Compound, System, Functional, Remark, Result
Mo(C₆H₆)₂ on the 2×1 reconstructed Si(100) surface terminated by one Cl per dimer atom, "coverage 0.85 per nm², intact", RPBE-D3//r2SCAN+rVV10, "not checked against measurements; the gap nearly closes, so it's sensitive to the cell and method", adsorption energy (negative if bound) -0.83 eV
WCl5 adsorbed on bare monoclinic HfO2(-111), "coverage 0.76 per nm², intact", RPBE-D3//r2SCAN+rVV10, not checked against measurements, adsorption energy (negative if bound) -2.97 eV
MoF₅/Mo(111), -, optB88-vdW//rev-vdW-DF2, "the same calculation in rev-vdW-DF2 missed its lab check; some starts fell apart, so it may be short-lived", "adsorption energy (negative if bound) -5.00 eV; formation energy (against Mo(s), HF(g) and H2(g)) -6.03 eV"
Ru(101̄5) surface with adsorbed Ru(acac)3, acac: acetylacetonate, optB88-vdW//rev-vdW-DF2, the same calculation in rev-vdW-DF2 missed its lab check, "adsorption energy (negative if bound) -5.63 eV; formation energy (against Ru(s), CH4(g), H2O(g) and H2(g)) 10.79 eV"
ZrCp(NMe2)3 adsorbed on α-cristobalite SiO2(101) with 2.4 OSiMe3 and 2.4 OH per nm², "coverage 0.61 per nm², intact", HSE06-D3//r2SCAN+rVV10, "not checked against measurements; distant slab atoms move, so it may depend on the cell's size; one of several forms of this termination", adsorption energy (negative if bound) -0.82 eV
"Zr(OEt)4 adsorbed on hydroxylated α-Al2O3(0001), with 15.3 bridging OH per nm²", "coverage 0.73 per nm², intact", r2SCAN+rVV10, "not checked against measurements; counts from the monomer, though the vapour can be largely dimers", adsorption energy (negative if bound) -1.97 eV
"H2S adsorbed on fluorinated rutile TiO2(110), with 5.2 terminal F and 5.2 bridging F per nm²", "coverage 0.87 per nm², intact", HSE06-D3//r2SCAN+rVV10, "not checked against measurements; the gap nearly closes, so it's sensitive to the cell and method; depends on the slab's thickness; the surface is metastable, as it has a lower form", adsorption energy (negative if bound) -0.27 eV
bare m-ZrO₂(1̄11) with adsorbed HBr, "coverage 0.75 per nm², intact", rev-vdW-DF2//r2SCAN+rVV10, "not checked against measurements; at best metastable, as a reacted form is lower in r2SCAN+rVV10", adsorption energy (negative if bound) -0.39 eV